Simulation summary

Y2TaPd9 (P4/mmm), neutral Ta-on-Pd antisite (site 4 of 4), 24-atom cell, from the pure elements | MACE-MPA-0 (machine-learned potential) | formation energy: 1.88 eV
orthorhombic NbPtPd4 (Cmmm), Pt_Nb^0 defect, supercell size: 36 atoms, reference: pure elements | r2SCAN+D3(BJ)-ATM (remark: doubtful: it includes the strain energy of another functional's geometry) | formation energy: 1.61 eV
orthorhombic In6P2As3Sb (Pmm2), V_In^0 defect (site 4 of 4), supercell size: 24 atoms, reference: pure elements | r2SCAN+D3(BJ) (remark: doubtful) | formation energy: 3.01 eV
tetragonal PdCuAl2 (P4/mmm), V_Cu^0 defect, supercell size: 32 atoms, reference: pure elements | HSE06 hybrid DFT (remark: doubtful: it includes the strain energy of another functional's geometry) | formation energy: 0.52 eV
GeSi5 (P63mc), neutral Si vacancy (site 3 of 5), 48-atom cell, Ge-rich | PET-OMat-S (machine-learned potential) (remark: doubtful: the cell, or its vacuum, may be too small for this result) | formation energy: 2.88 eV
orthorhombic zirconium monogermanide (Cmcm), V_Zr^0 defect, 24-atom simulation cell, Zr-rich chemical potentials | r2SCAN meta-GGA | formation energy: 2.72 eV
Pb4CdSTe4 (P-1), neutral Pb vacancy (next to 3 S and 3 Te), 30-atom cell, from the pure elements | HSE06 hybrid DFT (remark: doubtful: it includes the strain energy of another functional's geometry) | formation energy: 2.03 eV
Zr3IrRhNiAl3 (P3), neutral Al-on-Zr antisite, 27-atom cell, from the pure elements | r2SCAN meta-GGA | formation energy: 1.07 eV
cubic ScVFe4 (F-43m), C_i^0 defect, supercell size: 24 atoms, reference: pure elements | SevenNet-l3i5 (machine-learned potential) | formation energy: 0.18 eV
Mg5Pd (P4/mmm), neutral Mg-on-Pd antisite, 24-atom cell, Pd-rich | r2SCAN meta-GGA | formation energy: 2.14 eV
hexagonal Rb2Mo3As3 (P-6m2), Mo_As^0 defect (site 1 of 2), supercell size: 32 atoms, reference: pure elements | MACE-MPA-0 (machine-learned potential) | formation energy: 4.03 eV
tetragonal HfTiNi2Cu2Ga2 (P-4m2), V_Cu^0 defect, supercell size: 32 atoms, reference: pure elements | r2SCAN+rVV10+SOC (remark: doubtful: it includes the strain energy of another functional's geometry) | formation energy: 0.19 eV
monoclinic Sn4AsTe2S (P2/m), S_Te^0 defect (site 1 of 2), supercell size: 32 atoms, reference: pure elements | r2SCAN meta-GGA | formation energy: -0.14 eV
tetragonal BaPtIrGe2 (I-4m2), Ir_i^0 defect, supercell size: 25 atoms, reference: pure elements | N12 (remark: doubtful: it includes the strain energy of another functional's geometry) | formation energy: 1.70 eV
cubic Sr4TaTi3O12 (Im-3m), Ti_Sr^0 defect, supercell size: 40 atoms, reference: pure elements | MACE-MPA-0 (machine-learned potential) | formation energy: 5.05 eV
monoclinic Pd8AgZn2 (C2/m), V_Pd^0 defect (site 2 of 4), supercell size: 33 atoms, reference: pure elements | PET-MAD-S 1.6 (machine-learned potential) | formation energy: 1.06 eV
triclinic Ga8Te3SeS4 (P1), Se_Te^0 defect (site 1 of 3), supercell size: 32 atoms, reference: pure elements | PET-OMat-S+D3(BJ) (machine-learned potential) | formation energy: -0.53 eV
monoclinic Sr3Au2Sn2 (C2/m), Au_Sn^0 defect, supercell size: 28 atoms, reference: pure elements | HSE06 hybrid DFT (remark: doubtful: it includes the strain energy of another functional's geometry) | formation energy: 0.15 eV
monoclinic HfGe2Si3N8 (C2/m), Ge_Si^0 defect (4-fold site), supercell size: 56 atoms, reference: pure elements | r2SCAN+SOC (remark: doubtful: the cell isn't fully relaxed) | formation energy: 1.96 eV
orthorhombic Ba5Ag3 (Fmmm), He_i^0 defect, 32-atom simulation cell, Ba-rich chemical potentials | r2SCAN meta-GGA | formation energy: 0.69 eV
monoclinic InAl7N8 (Pm), V_N^0 defect (site 3 of 8), supercell size: 32 atoms, reference: pure elements | DFT (PBEsol) | formation energy: 4.06 eV
tetragonal RuPt2CuAl2 (P-4m2), Cu_i^0 defect, supercell size: 24 atoms, reference: pure elements | r2SCAN+SOC (remark: doubtful: it includes the strain energy of another functional's geometry) | formation energy: -0.91 eV
triclinic SrAu10Zn2 (P-1), Zn_i^0 defect, supercell size: 26 atoms, reference: pure elements | PET-OMat-S (machine-learned potential) | formation energy: 0.51 eV
triclinic Si5Ge7N16 (P1), V_N^0 defect (site 10 of 16), supercell size: 28 atoms, reference: pure elements | SevenNet-l3i5 (machine-learned potential) | formation energy: 2.72 eV